Computed values

Task: estimate the HSE06 hybrid DFT result for a regular Si-N bond near the interface of nitrided SiO2 on the polar faces of 4H-SiC (0.3 Å into the amorphous SiO2 from interface 1, the Si face, (0001), of 4H-SiC against nitrided SiO2, total charge 0, reaction: Si-N + H2 → Si-H + H-N) (remark: one path at one site in one model; more than one step, with one saddle converged; not checked against measurements).
Answer: TS energy referenced to the separated reactants, neutral site and gas-phase H2 2.47 eV

Task: estimate the RPBE result for an O vacancy near the interface of SiO2 on relaxed Si0.25Ge0.75(001) (0.1 Å into the Si0.25Ge0.75 from interface 1, total charge 0, reaction: Si-Si + H2 → Si-H + H-Si) (remark: one path at one site in one model; not checked against measurements).
Answer: TS energy referenced to the separated reactants, neutral site and gas-phase H2 2.49 eV and final-state energy, EFS, with the bare neutral site and H2 in the gas phase as the energy zero 0.95 eV

Task: estimate the HSE06 hybrid DFT result for an O vacancy near the interface of amorphous HfO2 on amorphous InGaZn4O7 (2.7 Å into the amorphous InGaZn4O7 from interface 1, total charge 0, reaction: the O vacancy + H2 → 2 H on its cations) (remark: one path at one site in one model; may include a change elsewhere in the stack; not checked against measurements).
Answer: TS energy referenced to the separated reactants, neutral site and gas-phase H2 2.06 eV and final-state energy, EFS, with the bare neutral site and H2 in the gas phase as the energy zero 0.68 eV

Q: What does HISS give for V_O near the a-HfO2/a-InGa3Zn2O8 interface (1.0 Å into the amorphous HfO2 from interface 1, total charge 0, reaction: the O vacancy + H2 → 2 H on its cations) (remark: one path at one site in one model; the H2 is bound to the site; an end point may not be fully relaxed; more than one step, with one saddle converged; not checked against measurements)?
A: The TS energy referenced to the separated reactants, neutral site and gas-phase H2 is 0.18 eV.

Task: estimate the RPBE result for a regular B-N bond near the interface of h-BN on monolayer WSe2 (1.9 Å into the h-BN from interface 1, total charge 0, reaction: among the atoms of B-N + H2, a step that breaks H-H and forms B-H and N-H) (remark: one path at one site in one model; a more direct path may be much lower; may include a change elsewhere in the stack; not checked against measurements).
Answer: TS energy referenced to the separated reactants, neutral site and gas-phase H2 3.42 eV

Q: What does HSE06 hybrid DFT give for a regular Si-O bond near the interface of HfO2/SiO2 on Si0.75Ge0.25(001) strained to Si (0.5 Å into the amorphous SiO2 from interface 1, the upper (001) face of Si0.75Ge0.25 against SiO2, total charge 0, reaction: Si-O + H2 → Si-H + H-O) (remark: one path at one site in one model; may include a change elsewhere in the stack; not checked against measurements)?
A: The TS energy referenced to the separated reactants, neutral site and gas-phase H2 is 2.04 eV and the final-state energy, EFS, with the bare neutral site and H2 in the gas phase as the energy zero is 1.00 eV.

Task: estimate the r2SCAN meta-GGA result for a regular Hf-O bond near the interface of HfO2 on Si(001) (1.7 Å into the amorphous HfO2 from interface 1, the upper (001) face of Si against HfO2, total charge 0, reaction: among the atoms of Hf-O + H2, a step that breaks Si-O and H-H and forms Si-H, O-Hf and O-H) (remark: one path at one site in one model; a more direct path may be much lower; an end point may not be fully relaxed; more than one step, with one saddle converged; not checked against measurements).
Answer: TS energy referenced to the separated reactants, neutral site and gas-phase H2 2.62 eV

Q: What does r2SCAN meta-GGA give for a regular Al-O bond near the interface of Al2O3 on GaN(0001) (1.6 Å into the amorphous Al2O3 from interface 1, the Ga face, (0001), of GaN against Al2O3, total charge 0, reaction: among the atoms of Al-O + H2, a step that breaks Ga-O, O-Al and H-H and forms Ga-H and O-H) (remark: one path at one site in one model; a more direct path may be much lower; not checked against measurements)?
A: The TS energy referenced to the separated reactants, neutral site and gas-phase H2 is 1.73 eV.

Task: estimate the r2SCAN meta-GGA result for an O vacancy near the interface of monoclinic-phase HfO2(001) on an amorphous SiO2 layer (6.0 Å into the amorphous SiO2 from interface 1, total charge 0, reaction: Si-Si + H2 → Si-H + H-Si) (remark: one path at one site in one model; an end point may not be fully relaxed; not checked against measurements).
Answer: TS energy referenced to the separated reactants, neutral site and gas-phase H2 2.52 eV and final-state energy, EFS, with the bare neutral site and H2 in the gas phase as the energy zero 0.01 eV

Task: estimate the r2SCAN meta-GGA result for a regular Si-O bond near the interface of nitrided SiO2 on Si(001) (0.9 Å into the amorphous SiO2 from interface 1, total charge 0, reaction: among the atoms of Si-O + H2, a step that breaks H-H and forms Si-H and O-H) (remark: one path at one site in one model; a more direct path may be much lower; a higher saddle may be missing; not checked against measurements).
Answer: TS energy referenced to the separated reactants, neutral site and gas-phase H2 2.92 eV

Q: What does r2SCAN meta-GGA give for non-defect Si–Si bond near the interface of Si(001) covered by Si4O5N2 (0.1 Å into the amorphous Si4O5N2 from interface 2, total charge 0, reaction: Si-Si + H2 → Si-H + H-Si) (remark: one path at one site in one model; more than one step, with one saddle converged; not checked against measurements)?
A: The TS energy referenced to the separated reactants, neutral site and gas-phase H2 is 2.31 eV.

Task: estimate the r2SCAN meta-GGA result for V_O near the a-Al2O3/a-InGaZnO4 interface (6.4 Å into the amorphous InGaZnO4 from interface 1, total charge 0, reaction: the O vacancy + H2 → 2 H on its cations) (remark: one path at one site in one model; an end point may not be fully relaxed; more than one step, with one saddle converged; not checked against measurements).
Answer: TS energy referenced to the separated reactants, neutral site and gas-phase H2 1.92 eV

Q: What does HSE06 hybrid DFT give for an O vacancy in the near-interface region of SiO2 on polar-face Al0.25Ga0.75N (1.0 Å into the amorphous SiO2 from interface 1, the metal face, (0001), of Al0.25Ga0.75N against SiO2, total charge 0, reaction: the O vacancy + H2 → 2 H on its cations) (remark: one path at one site in one model; not checked against measurements)?
A: The TS energy referenced to the separated reactants, neutral site and gas-phase H2 is 1.11 eV and the final-state energy, EFS, with the bare neutral site and H2 in the gas phase as the energy zero is -0.26 eV.

Task: estimate the r2SCAN meta-GGA result for V_O near the a-Al2O3/a-InGa3Zn2O8 interface (5.1 Å into the amorphous Al2O3 from interface 2, total charge 0, reaction: the O vacancy + H2 → 2 H on its cations) (remark: one path at one site in one model; not checked against measurements).
Answer: TS energy referenced to the separated reactants, neutral site and gas-phase H2 1.37 eV and final-state energy, EFS, with the bare neutral site and H2 in the gas phase as the energy zero -0.34 eV

Task: estimate the HISS result for a regular silicon–oxygen bond near the interface of amorphous SiO2 deposited on amorphous InGaZnO4 (model 2) (2.1 Å into the amorphous SiO2 from interface 1, total charge 0, reaction: Si-O + H2 → Si-H + H-O) (remark: one path at one site in one model; may include a change elsewhere in the stack; not checked against measurements).
Answer: TS energy referenced to the separated reactants, neutral site and gas-phase H2 2.77 eV and final-state energy, EFS, with the bare neutral site and H2 in the gas phase as the energy zero 1.87 eV

Task: estimate the r2SCAN meta-GGA result for an O vacancy near the interface of amorphous HfO2 on amorphous InGaZnO4 (6.7 Å into the amorphous InGaZnO4 from interface 2, total charge 0, reaction: the O vacancy + H2 → 2 H on its cations) (remark: one path at one site in one model; may include a change elsewhere in the stack; not checked against measurements).
Answer: TS energy referenced to the separated reactants, neutral site and gas-phase H2 1.45 eV